Within HISS + transition-state theory with a kT/h prefactor, a Si dangling bond (backed by two Ge and one O) near the interface of HfO2/SiO2 on Si0.75Ge0.25(001) strained to Si (0.4 Å into the Si0.75Ge0.25 from interface 4, the lower (001) face of Si0.75Ge0.25 against SiO2, total charge 0, reaction: Si-F → bare Si + F in a nearby bond) (remark: one path at one site in one model; the bonds that change differ from those named; not checked against measurements) is found to have a log10 k_fwd [s⁻¹] at 125 °C of -22.4, a log10 k_fwd [s⁻¹] at 400 °C of -7.7, a log10 k_reverse (s⁻¹) at 125 °C of 3.6 and a log10 k_reverse (s⁻¹) at 400 °C of 7.6.